{"formula": "GaAl2As3", "sg": "I-4m2", "case": "+2% uniaxial strain along [001], other dimensions held", "xc": "PET-MAD-S 1.6 (machine-learned potential)", "strain energy [meV atom⁻¹]": 2.950, "uniaxial stress (tension positive) [GPa]": 2.046}
{"formula": "Janus SnSSe", "sg": "No. 156", "case": "+3% [11-20] uniaxial strain", "xc": "rev-vdW-DF2", "strain energy [meV atom⁻¹]": 6.119, "uniaxial stress (tension positive) [GPa]": 2.568}